DFT results

Calculations on a neutral Al-on-As antisite (next to 2 Al and 2 In) in InAl2As2Sb [#44] (30-site supercell) with DFT-r2SCAN yield a mean outward shift of the defect site's first shell of neighbours of 0.034 Å and a largest shift of a host atom of 0.144 Å.

With DFT-PBEsol, we obtain for a neutral Sc-site vacancy in Sc3AlN4 [#221] (32-site supercell) a mean outward shift of the defect site's first shell of neighbours of 0.088 Å and a largest shift of a host atom of 0.116 Å.

Calculations on a neutral Se-on-Fe antisite in marcasite-type FeSe2 [#58] (24-site supercell) with DFT-r2SCAN yield a mean outward shift of the defect site's first shell of neighbours of 0.208 Å and a largest shift of a host atom of 0.234 Å.

With DFT-PBEsol, we obtain for a neutral O-site vacancy in rutile VO2 (24-site supercell) a mean outward shift of the defect site's first shell of neighbours of 0.329 Å and a largest shift of a host atom of 0.388 Å.

Calculations on a neutral Ag-site vacancy in Ag3Pd [#221] (32-site supercell) with DFT-PBE yield a mean outward shift of the defect site's first shell of neighbours of -0.033 Å and a largest shift of a host atom of 0.060 Å.

With DFT-r2SCAN, we obtain for a neutral Sb vacancy in GeSb2Te4 [R-3m] (28-atom cell) a mean outward shift of the defect site's first shell of neighbours of -0.152 Å and a largest shift of a host atom of 0.276 Å.

With DFT-PBEsol, we obtain for a neutral Hf-site vacancy in t-HfO2 (biaxially strained by +3% in the (001) plane, cell of 24 atoms) a mean outward shift of the defect site's first shell of neighbours of 0.148 Å and a largest shift of a host atom of 0.223 Å.

Calculations on a neutral Hf-on-Zr antisite in HfZrO4 [#31] (24-site supercell) with DFT-r2SCAN yield a mean outward shift of the defect site's first shell of neighbours of -0.020 Å and a largest shift of a host atom of 0.021 Å.

With DFT-PBE, we obtain for a neutral Ge vacancy (site 2 of 4) in Sn3SiGe4 [P3m1] (32-atom cell) a mean outward shift of the defect site's first shell of neighbours of -0.363 Å and a largest shift of a host atom of 0.605 Å.

With DFT-PBE, we obtain for a neutral W-site vacancy (next to 3 C and 3 N) in NbW2CN2 [#156] (24-site supercell) a mean outward shift of the defect site's first shell of neighbours of 0.062 Å and a largest shift of a host atom of 0.091 Å.

Calculations on a neutral Si-site vacancy (site 5 of 7) in SnSi7C8 [#6] (32-site supercell) with DFT-r2SCAN yield a mean outward shift of the defect site's first shell of neighbours of 0.323 Å and a largest shift of a host atom of 0.761 Å.

With DFT-PBE, we obtain for a neutral single vacancy in alpha-Ti [#194] (biaxially strained by +2.4% in the (0001) plane, cell of 36 atoms) a mean outward shift of the defect site's first shell of neighbours of -0.022 Å and a largest shift of a host atom of 0.053 Å.

Calculations on a neutral Ti-site vacancy in ε-Ti2N [#136] (24-site supercell) with DFT-PBE yield a mean outward shift of the defect site's first shell of neighbours of 0.025 Å and a largest shift of a host atom of 0.111 Å.

With PBE+D3(BJ), we obtain for a neutral S vacancy (next to 3 Sn) in SnReS4 [P-6m2] (24-atom cell) a mean outward shift of the defect site's first shell of neighbours of -0.058 Å and a largest shift of a host atom of 0.163 Å.

Calculations on a neutral Hg-site vacancy in BaHg [#221] (32-site supercell) with DFT-PBEsol yield a mean outward shift of the defect site's first shell of neighbours of 0.031 Å and a largest shift of a host atom of 0.031 Å.

With DFT-PBE, we obtain for a neutral C-on-N antisite in Cs2FeCdC6N6 [#225] (32-site supercell) a mean outward shift of the defect site's first shell of neighbours of 0.061 Å and a largest shift of a host atom of 0.188 Å.

With DFT-PBE, we obtain for a neutral Pb-site vacancy in SnPbSi2Ge4 [#82] (32-site supercell) a mean outward shift of the defect site's first shell of neighbours of -0.166 Å and a largest shift of a host atom of 0.198 Å.

Calculations on a neutral O-site vacancy (next to 2 Hf and 1 Ti) in HfTiO4 [#11] (24-site supercell) with DFT-r2SCAN yield a mean outward shift of the defect site's first shell of neighbours of -0.045 Å and a largest shift of a host atom of 0.110 Å.

Calculations on a neutral Ge-site vacancy (site 4 of 5) in SnGe5N8 [#6] (28-site supercell) with DFT-r2SCAN yield a mean outward shift of the defect site's first shell of neighbours of 0.084 Å and a largest shift of a host atom of 0.391 Å.

With DFT (LDA), we obtain for a neutral Al-site vacancy (next to 1 As and 3 P) in In2Al3P2As3 [#8] (30-site supercell) a mean outward shift of the defect site's first shell of neighbours of -0.064 Å and a largest shift of a host atom of 0.355 Å.

With DFT-PBEsol, we obtain for a neutral Al-on-V antisite in AlVSe4 [I-4] (under +1.2% of biaxial strain in the (001) plane, 30-atom cell) a mean outward shift of the defect site's first shell of neighbours of 0.120 Å and a largest shift of a host atom of 0.163 Å.

With DFT-PBE, we obtain for a neutral N-site vacancy (next to 3 Ge) in Ge3Si3N8 [#146] (28-site supercell) a mean outward shift of the defect site's first shell of neighbours of -0.129 Å and a largest shift of a host atom of 0.130 Å.

Calculations on a neutral Ag vacancy in Ag2O3 [Fdd2] (30-atom cell) with DFT-PBEsol yield a mean outward shift of the defect site's first shell of neighbours of -0.074 Å and a largest shift of a host atom of 0.396 Å.

Calculations on a neutral W-site vacancy in WS2 [#194] (24-site supercell) with PBE+D3(BJ) yield a mean outward shift of the defect site's first shell of neighbours of 0.000 Å and a largest shift of a host atom of 0.078 Å.